r2SCAN with semicore states predicts that an O atom (bonded to 3 Ga at 1.82 to 1.99 Å) (the higher in coupling of 2 such) in amorphous Ga2O3 (defect-free, melt-quenched sample 8) (remark: such values missed their lab check; a learned potential made the glass) has a ¹⁷O C_Q of 5.79 MHz. r2SCAN+rVV10 predicts that the reaction Si-O + H2S → Si-SH + H-O of one molecule with one Si-O bond in carbon-bridged OSG (SiCOH) with bridging CH2:O = 1:3 (model Si32C16O48H32) (site selected for a low-lying product state, Si–O distance 1.62 Å, first shell of 4 O for the attacked Si and 2 Si for the leaving O, Si–O–Si = 131°) (remark: the glass is a bond-switching model) has a zero-point correction ΔE_ZPE for the intact molecule adjacent to the bond before reaction (vs. isolated molecule and pristine glass) of 0.05 eV, a ΔE_ZPE at the TS (vs. free gas + empty glass) of 0.09 eV and a ΔZPE of reaction (vs. free molecule + bare glass) of 0.13 eV. rev-vdW-DF2 gives the band of the antisymmetric C-H stretch of CH2 bonded to C and Ru (2 modes per cell) at the reacting site after the step Ru(dmbd)(CO)3 → Ru(dmbd)(CO)2* + CO (dmbd = 2,3-dimethylbutadiene) on hydroxylated α-Al2O3(0001), with 15.3 bridging OH per nm² (1.4 nm² cell) (remark: the product may have lower forms) an average bond length for the stretching mode of 1.097 Å. RPBE at r2SCAN's lattice predicts that O on As's site in zinc-blende AlAs (space group F-43m) (charge +1, C3v symmetry, local vibrational mode: the 3rd highest of 5, mostly of atoms other than the defect's O, degenerate, in a phonon gap) (remark: its lab check passed, but had no case like this; the structure may be metastable in r2SCAN) has a harmonic wavenumber for a supercell of 64 lattice sites with single-k-point sampling of 314 1/cm. ωB97M-V//ωB97X-D3(BJ) predicts that gas-phase ion-pair production from SbCl3(thf) by electron impact, giving SbCl2(thf)⁺ + Cl⁻ (thf: tetrahydrofuran) (remark: not checked against measurements) has a thermochemical reaction threshold ΔE(0 K) of 6.24 eV. RPBE//r2SCAN+rVV10 gives the reaction Hf(CF3COO)3* + Cl* → Hf vacancy + HfCl(CF3COO)3(g) at a top Hf atom (originally bonded to 4 O and 3 Cl) on Cl-terminated m-HfO2(-111) (9.2 Cl nm⁻²) (1.31 nm² surface cell) (remark: not checked against measurements; includes the strain of a crowded layer; may include a rearrangement of the surface) a desorption energy (E_des) of the etch product of -0.78 eV. LAK on r2SCAN geometries predicts that Si3Ge (space group P-4m2) in which Pb replaces 6.25% of the Ge atoms (7.5×10²⁰ cm⁻³) (ordered alloy, neutral dopants in a periodic supercell, undoped r2SCAN lattice parameters, without SOC) (remark: not checked against measurements) has an energy shift of the top of the valence band on doping, with the cores of the host atoms lined up of 0.056 eV, a spectral weight retained by the valence band edge of 97 %, a Pb character at the top of the valence band of 4.2 %, a CBM shift upon doping, with host-core alignment of -0.054 eV, a spectral weight retained by the conduction band edge of 96 % and a proportion of the CBM wavefunction residing on Pb of 5.3 %. r2SCAN predicts that an O atom (bonded to 4 Zn; 3.05 Å from the defect) at an O vacancy holding one H (charge +1; as H on metal; the missing O was bonded to 1 In and 3 Zn; nearest metals In at 1.8 Å, Zn at 2.1 Å, Zn at 2.2 Å, Zn at 2.2 Å and In at 3.3 Å) in amorphous In-Zn oxide (In:Zn = 1:3) (remark: such values missed their lab check; a learned potential made the glass) has a ¹⁷O C_Q of 2.11 MHz and a quadrupolar asymmetry parameter ηQ of 0.67. r2SCAN gives an O atom (bonded to 3 Ga and 1 Zn; 3.00 Å from the defect) at an O vacancy holding one H (charge +1; as H on metal; the missing O was bonded to 1 In and 2 Ga; nearest metals Ga at 1.8 Å, In at 2.3 Å, Zn at 2.8 Å, Zn at 2.8 Å and Zn at 3.1 Å) in amorphous In-Ga-Zn oxide (In:Ga:Zn = 1:2:1) (remark: such values missed their lab check; a learned potential made the glass) a ¹⁷O C_Q of 3.53 MHz and a quadrupolar asymmetry parameter ηQ of 0.66. a mean-field microkinetic model on r2SCAN+rVV10//rev-vdW-DF2 (worse than guessing on published processes) predicts that thermal ALD of Ni on Ni(111) from Ni(CH2CHCH2)2, then CH3CH2I, then H2 (doses: 10 Pa for 2 s then 100 Pa for 10 s then 100 Pa for 10 s, with 5 s purges) (remark: this model missed its lab check; the model has no sink for the precursor's carbon, so any that stays limits growth; no growth of Ni, with solid C favoured; that may be false, as this functional puts deposition too far uphill) has a net per-cycle Ni growth at 100 °C of 0.12 atoms/nm². ωB97M-V/C-PCM//B3LYP-D4 gives the aqueous cleavage of the B-O bond of B(OH)2-OSi(OH)3 (a cluster model of borosilicate glass) by acid hydrolysis with H3O⁺ (4 further explicit waters, etchant at 1 mol/L, associative path) (remark: this method missed its lab check; in ωB97M-V/SMD it lies below a neighboring minimum, so is no barrier from that side; probably too high, as the hydronium must stay beside the bond) a G(TS2) − G(separated reactants) for H transfer at 25 °C of 65.3 kJ mol⁻¹. harmonic transition-state theory on optB88-vdW//rev-vdW-DF2 predicts that the reaction SiH2Cl2* → SiH2Cl* + Cl* on Si-terminated IrSi(011) (axes b < a < c) precovered with 4.4 PF3 per nm² (1.57 nm² cell) (remark: the same calculation in rev-vdW-DF2 missed its lab check on clean surfaces' barriers) has a log₁₀ of the forward rate constant kf (s⁻¹) at 200 °C of -0.4, a log₁₀ of the forward rate constant kf (s⁻¹) at 300 °C of 1.5, a log₁₀ of the forward rate constant kf (s⁻¹) at 400 °C of 2.9, a log10 of the backward rate constant in site⁻¹ s⁻¹ at 300 °C and unit coverages of 0.0 and a log10 of the probability of reaction per impinging gas molecule at 300 °C, provided the layer does not block it of -10.6. PBEsol on r2SCAN geometries predicts that the recoil ejection of ZrF from the surface of (-111) surface of monoclinic ZrO2, originally clean, then F-substituted (O replaced by 2 F, 6.8 per nm²) (collective outward-normal kick to ZrF including bridging ligands, 4 Zr-O, 3 Zr-F and 1 F-Zr surface bonds, Zr 2.95 Å below the highest atom, 1.33 nm² cell, 0 K) (remark: not checked against measurements) has a ΔE for removal of neutral ZrF to infinity (all atoms frozen) of 20.00 eV. r2SCAN + one-dimensional multiphonon theory with HSE06 coupling gives silver incorporated on the aluminum sublattice (AgAl) in aluminum nitride (μ_tot(q = 0) = 2 μB, μ_tot(q = -1) = 1 μB) (remark: from an extrapolated curve; other routes probably dominate; such values missed their lab check badly, and real capture can be far faster) a σp(T = 300 K) for direct multiphonon capture of a hole at a defect of charge -1 of 7.2e-20 cm². PBE0-D3(BJ)/SMD//B3LYP-D4 predicts that the aqueous cleavage of the Ge-Ge bond of GeH2(OH)-GeH3 (a cluster model of germanium) by acid hydrolysis with H3O⁺ (3 further explicit waters, etchant at 1 mol/L, direct path with no adduct) (remark: this method missed its lab check; probably too high, as the hydronium must stay beside the bond; ωB97M-V's barriers for Ge and SiGe are far above those from measured etch rates) has an effective activation Gibbs energy at 25 °C (maximum rise above the lowest preceding minimum, reactants included) of 177.7 kJ mol⁻¹ and a log10 of the reaction rate per bond in 1/s from the Eyring equation at 25 °C with 1 M etchant of -18.3. LAK on r2SCAN geometries gives an In atom (bonded to 5 O; to 4 O without the defect; 2.52 Å from the defect) at interstitial H (charge -1; as a hydroxyl; nearest metals In at 2.5 Å, In at 2.5 Å, Zn at 2.9 Å, In at 2.9 Å and Zn at 3.0 Å) in amorphous mixed oxide of indium, gallium and zinc in the atomic proportions 2:1:3 (remark: such values missed their lab check, which had only other elements; a learned potential made the glass; metals trap two of the electrons, and in HSE06 such forms are almost never as stable as charge +1; includes a lasting rearrangement of the glass) a ¹¹⁵In nuclear quadrupole coupling constant (C_Q) of -138 MHz. r2SCAN+rVV10 with HSE06 band edges gives cobalt incorporated on the zinc sublattice (CoZn) in ordered Mg0.5Zn0.5Se (space group P-4m2) (chemically ordered alloy, elemental reservoirs (Δμi = 0 for all species)) (remark: not checked against measurements) an energy of defect formation with the Fermi level at the gap centre of 1.20 eV and a most stable charge state with the Fermi level at midgap of 0.00 e. HSE06 on r2SCAN geometries predicts that aluminum-doped c-ZnS (F-43m) (Al on 6.25% of Zn sites, 1.6×10²¹ Al atoms per cm³) (periodic neutral impurities, r2SCAN lattice of the undoped host, spin-orbit coupling neglected) (remark: not checked against measurements; the sampled k-points may miss some valleys) has an EF − E_CBM of the pure host at equal electron concentration with a homogeneous compensating background charge of 1.279 eV. r2SCAN+rVV10 predicts that an F atom (bonded to B; accepting an H bond from N; one of 2 alike) of intact adsorbed BF3 on OH- and NH-covered beta-phase Si3N4(0001) (6.0 and 6.0 per nm², respectively) (areal coverage of 0.67 per square nanometer) (remark: the surface is metastable, as it has a lower form; a bond of the surface opens) has an interatomic distance between bonded F and B atoms of 1.43 Å, an accepted H-bond length (H···acceptor, N donor) of 2.10 Å and a z − z(top heavy atom of the adsorbate-free surface) of 0.6 Å. HSE06//r2SCAN+rVV10 gives the reaction HF(g) → HF(surface, split or whole) on pristine rutile GeO2(110) after adsorption of 8.4 HF/nm² (1.07 nm² surface cell) (remark: not checked against measurements; sensitive to the slab's thickness) a mean reaction energy between zero coverage and this coverage of -1.08 eV and a mean reaction energy between 5.6 nm⁻² and this coverage of -0.56 eV. ωB97M-V/SMD//B3LYP-D4 predicts that Si-O bond breaking by OH⁻(aq) in SiO2 modeled as a Si(OSiH3)F2-OSiH3 cluster (associative path, 1 extra explicit water, 1 M etchant) (remark: this method missed its lab check; the change with temperature is unreliable; with so few waters the barrier may be far off) has an effective activation Gibbs energy at 80 °C (maximum rise above the lowest preceding minimum, reactants included) of 65.8 kJ mol⁻¹ and a log10 of the reaction rate per bond in 1/s from the Eyring equation at 80 °C with 1 M etchant of 3.1. ωB97M-V/SMD//B3LYP-D4 predicts that the first intermediate in the aqueous oxidation of the In-P bond of In(OH)2(H2O)-PH2 (a cluster model of InP) by H2O2 (no further explicit waters, etchant at 1 mol/L, multistep oxidation; at this point: with the bond whole and no new group other than water on the metal) has an In(central)–P(leaving) Wiberg index of 0.57, an IAO charge on the central In atom of 1.52 e and a leaving-phosphorus IAO charge of 0.23 e. ωB97M-V/C-PCM//B3LYP-D4 predicts that the aqueous oxidation of the Si-H bond of Si-H on the dimer of a nine-atom cage cut from Si(100) and capped with H (a cluster model of silicon) by H2SO5 (one-step oxidation mechanism, with 3 additional explicit waters, etchant as a preformed complex at 1 M) (remark: this method missed its lab check) has a ΔG of the reactant complex vs. separated reactants (25 °C) of 30.1 kJ mol⁻¹ and a product-complex free energy at 25 °C, referenced to the free reactants of -391.8 kJ mol⁻¹. LAK on r2SCAN geometries gives an O atom (bonded to 2 In and 2 Ga at 1.89 to 2.47 Å) in amorphous mixed oxide of indium, gallium and zinc in the atomic proportions 3:2:1 (defect-free, melt-quenched sample 8) (remark: such values missed their lab check; a learned potential made the glass) a ¹⁷O C_Q of 3.83 MHz. HSE06 predicts that Mo on Si's site in 4H-SiC (space group P63mc) (4H polytype, charge -1, spin 3/2, on the quasi-cubic site of Si, about Cs symmetry, nucleus: Si with 4 C at 1.85 to 1.91 Å, 3.16 Å from the atom with the most spin, mean of 2 alike) has a spin density integrated over the atom's Voronoi cell of 0.033 electrons, a s-projected spin magnetization within the atom's PAW sphere of 0.005 electrons, a local p-channel spin population (PAW-sphere projection) of 0.009 electrons and an integrated d spin density inside the atomic PAW sphere of 0.004 electrons. PBEsol (partly with r2SCAN force constants) + T-matrix and Boltzmann transport predicts that W on In's site in ZnInGaO4 (space group R3m) (ordered model, charge +3, no free-carrier scattering, 1e20 defects/cm³) (remark: the same calculation in r2SCAN missed its lab check on dopants that give free carriers; the change in the bonds probably reaches beyond the atoms calculated; the real, disordered material conducts heat much less well) has an avg. phonon-defect scattering rate (ΔM only, f = 2 THz) of 10 ns⁻¹. LAK on r2SCAN geometries gives an O atom (bonded to 1 In, 1 Ga and 1 Zn at 1.87 to 2.13 Å) in amorphous In-Ga-Zn oxide (In:Ga:Zn = 1:3:2) (defect-free, quenched sample 8) (remark: such values missed their lab check; a learned potential made the glass) a ¹⁷O C_Q of 3.88 MHz. LAK on r2SCAN geometries predicts that an O atom (bonded to 4 Zn at 1.91 to 2.22 Å) in a-In-Zn-O (cation ratio In:Zn = 1:5) (defect-free, melt-quenched sample 3) (remark: such values missed their lab check; a learned potential made the glass) has a ¹⁷O C_Q of 2.08 MHz. r2SCAN on HSE06 geometries predicts that a sulfur–vacancy defect pair (SP–VIn) in indium(III) phosphide (charge 0, spin 1, about Cs symmetry, nucleus: P with 3 In at 2.52 to 2.53 Å, 3.99 Å from the atom with the most spin) (remark: the ground state is unsure; the isotropic part lacks core polarization) has a ³¹P isotropic hyperfine interaction a_iso of 132 MHz and an axial hyperfine parameter b of phosphorus-31 (with A∥ = a + 2b) of 11.6 MHz. transition-state theory on ωB97M-V//r2SCAN+rVV10 predicts that the ligand transfer O* + SO2Cl2 → O-SO2Cl* + Cl*, which hands Cl to a top Sc atom (originally bonded to 5 O) on (111)-oriented bixbyite Sc2O3 with a clean surface (1.67 nm² surface cell) (remark: not checked against measurements; the ligand ends on another atom) has a log10 of the pseudo-first-order rate constant in s⁻¹ per free site, from the gas at 1 Torr and 150 °C of 1.7, a log10 of the pseudo-first-order rate constant in s⁻¹ per free site, from the gas at 1 Torr and 250 °C of 1.4, a log10 of the pseudo-first-order rate constant in s⁻¹ per free site, from the gas at 1 Torr and 350 °C of 1.2, a log10 of the surface reaction rate constant in s⁻¹ at 150 °C, from the adsorbed state of 2.2, a log10 of the surface reaction rate constant in s⁻¹ at 250 °C, from the adsorbed state of 4.1 and a log10 of the surface reaction rate constant in s⁻¹ at 350 °C, from the adsorbed state of 5.4. r2SCAN+rVV10 gives polar orthorhombic (Pca21) Hf0.5Zr0.5O2 with Cr on 18.8% of the cation sites and compensating vacancies on 4.69% of the O sites (no applied stress, one quasirandom Hf13Zr13Cr6O61 supercell, single-domain homogeneous reversal by way of the T phase (P4_2/nmc)) (remark: not checked against measurements; an electronic state is unsure; the tetragonal structure is no minimum here, so the path may pass by others) a relative energy of the reversed state (initial state = 0, dopants not redistributed) of 66.6 meV per formula unit and a half the switched polarization along c of 38.4 μC/cm². rev-vdW-DF2 gives an ordered monolayer of the alkene C8H7F9 (Si-H* + R-CH=CH2 → Si-CH2CH2R*, R = 1H,1H,2H,2H-perfluorohexyl) on H–Si(111) (one H on each surface Si) (molecular coverage 2.61 nm⁻², 1 per periodic cell) (remark: this kind of calculation missed its lab check; such changes were mostly too negative) a WF shift vs. uncoated substrate (flat-band vacuum-level step) of 0.00 eV.